* RuFrCl2F4 [P-1, No. 2]: PBEsol (remark: not the ground state; doubtful) calculated density 4.373 g/cm^3, cell length b 6.036 Å
* NiPd3Ag [C2/c]: r2SCAN calculated density 10.97 g/cm^3, average nearest-neighbour interatomic distance 2.671 Å, length of lattice vector a 4.786 Å, cell length b 13.68 Å, unit-cell edge length c 4.787 Å, lattice angle β of the conventional cell 110.2 deg